Computed values

Compound & Space group & Method & VB spin splitting [meV] & Valence-band linear Rashba/Dresselhaus spin-splitting coefficient [eV Å] & Spin splitting Δ$_{CB}$ [meV] & k-linear conduction-band spin-splitting coefficient [eV Å] \\
\hline
orthorhombic K$_{8}$As$_{2}$Te & Immm & r²SCAN + spin-orbit coupling & 0.00 & 0.00 & 0.00 & 0.00 \\
SrPdPt2O6 & Cmmm & r²SCAN + spin-orbit coupling & 0.00 & 0.00 & 0.00 & 0.00 \\